DFT results

formula  space group  functional  result  measured
CaFe11O16  P-4m2  hybrid DFT (HSE06)  V/N 11 Å³ per atom  -
β-Zn2BaP2  -  DFT-PBE  E_form -0.7 eV/atom  -
phenacite-type germanium(IV) nitride  -  DFT (r2SCAN)  E_form -0.2 eV/atom  Ge3N4 (phase not stated): formation enthalpy -15.1 kcal/mol (298 K)
RbKHgBr4  Cmcm  DFT (r2SCAN)  E_form -1.4 eV/atom  -
Gd2Na4O5  No. 139  DFT (r2SCAN)  ρ_calc 3.91 g/cm3; signed distance to the hull of all other phases (positive above) 167 meV atom⁻¹; cohesive energy E_c 4.76 eV/atom  -
SnLiF3  No. 186  PBEsol, harmonic  PBEsol frequency of the lowest zone-center optical mode (imaginary given as negative) 63 cm^-1; highest zone-centre vibrational frequency in PBEsol neglecting LO–TO splitting 535 cm^-1; lowest cell-doubling zone-boundary phonon frequency from PBEsol (imaginary frequencies given as negative) 47 cm^-1; PBEsol minimum phonon frequency ω_min (negative if imaginary, otherwise set to 0) 0 cm^-1; ω_max (PBEsol phonons) 535 cm^-1; ⟨ω_ph⟩ from PBEsol 231 cm^-1  -
LuHf2B6  P6/mmm  DFT (r2SCAN)  E_form -1.0 eV/atom  -
CaLi3F5  No. 71  DFT (r2SCAN)  shear modulus G 32 GPa; elastic modulus 85 GPa  -
Sr2OTe  No. 122  hybrid DFT (HSE06)  theoretical minimum direct band gap 3.23 eV; ρ_calc 4.60 g/cm3; signed distance to the hull of all other phases (positive above) 143 meV atom⁻¹  -
MgCr2VO6  R3  DFT-PBE  magnetization M 0.1 Bohr magnetons per atom  -
BiAsPoSe2  No. 14  hybrid DFT (HSE06)  theoretical VBM–CBM gap 1.1 eV  -
BaPdF6  R-3m  r²SCAN+rVV10  V/N 14 Å³ per atom  -
Hg2Cu3S2Cl3  No. 12  r²SCAN+rVV10  signed distance to the hull of all other phases (positive above) 21 meV atom⁻¹  -
wurtzite-stannite CZGSe  -  hybrid DFT (HSE06)  theoretical VBM–CBM gap 0.9 eV  Cu2ZnGeSe4 (tetragonal): band gap 1.63 eV
SnZn2Cu4Pd  No. 160  DFT (r2SCAN)  ρ_calc 9.21 g/cm3; signed distance to the hull of all other phases (positive above) 71 meV atom⁻¹; cohesive energy E_c 3.36 eV/atom; D(E_F) 0.29 per eV per atom  -
ScTi  P-6m2  DFT-PBE  theoretical VBM–CBM gap 0.0 eV  -